DFT results

With DFT (r2SCAN), we obtain for the (100) facet of jadeite (NaAlSi2O6) (space group C2/c) (a half layer of NaAl termination above O, from the bulk band edges) an ionization energy of 5.54 eV.
With hybrid DFT (HSE06), we obtain for the (001) surface of Ba2CaUO6 (space group P21/c) (ending in O over 2 Ba, from the bulk band edges) an ionization energy of 4.91 eV.
Calculations on the (010) surface of AgMgGaSe3 (space group Cm) (ending in AgMgGaSe3 over AgMgGaSe3, from the bulk band edges) with hybrid DFT (HSE06) yield an ionization energy of 5.70 eV.
With DFT (r2SCAN), we obtain for hexagonal YH3(11-20) (space group P63cm) (a half layer of H termination above 3 H, from the bulk band edges) an ionization energy of 4.48 eV.
Calculations on Mg3VO4(010) (space group Cmmm) (Mg2O2 termination above MgVO2, from the bulk band edges) with r2SCAN+U yield an ionization energy of 2.45 eV.
With hybrid DFT (HSE06), we obtain for RbUO3Cl(101) (space group P21/m) (Cl (out of UCl) termination above O, U (out of UCl) and O, from the bulk band edges) an ionization energy of 8.45 eV.
Calculations on K3Ta2AsS11(110) (space group Cc) (2 S termination above K, from the bulk band edges) with hybrid DFT (HSE06) yield an ionization energy of 6.26 eV.
With hybrid DFT (HSE06), we obtain for 2H-AgGaO2(21-30) (AgO2 termination above 2 Ga, from the bulk band edges) an ionization energy of 6.04 eV.
With r2SCAN+rVV10, we obtain for the (110) surface of Cd2ZnSe2S (space group Cmc21) (ending in ZnS over CdSe, from the bulk band edges) an ionization energy of 6.05 eV.
Calculations on SrCa3Sn2(001) (space group Pmc21) (Ca termination above Ca and Sn, from the bulk band edges) with hybrid DFT (HSE06) yield an ionization energy of 2.70 eV.
With DFT (r2SCAN), we obtain for Ba4Ru3O10(021) (space group Cmce) (Ru termination above Ba, from the bulk band edges) an ionization energy of 3.57 eV.
Calculations on AlN(100) (space group Fm-3m) (AlN termination above AlN, from the bulk band edges) with DFT (r2SCAN) yield an ionization energy of 4.80 eV. When AlN (P63mc) is measured, the ionisation energy is 9.5 eV (air-exposed epitaxial film, unchanged after sputter and anneal, synchrotron ARUPS).